NbIrCo<sub>2</sub> intermetallic in Amm2, +2% uniaxial strain parallel to [010] by PBEsol → density of states within about 0.2 eV of the Fermi energy 0.833 states/eV per atom, E<sub>strain</sub> 5.673 meV/atom, uniaxial tensile stress (negative in compression) 7.145 GPa
CaLu<sub>3</sub>Se<sub>4</sub> (calcium lutetium selenide) in Cmmm by LDA → density of states within about 0.2 eV of the Fermi energy 0.416 states/eV per atom
Zr<sub>2</sub>Nb<sub>2</sub>CN in P3m1, using the Ta<sub>2</sub>Nb<sub>2</sub>CN cell parameters by r2SCAN+rVV10 → density of states within about 0.2 eV of the Fermi energy 0.518 states/eV per atom
NiAs-type TiTe by HSE06 → density of states within about 0.2 eV of the Fermi energy 0.484 states/eV per atom, Fermi-surface average of v<sub>F</sub> 2.740 10⁵ m/s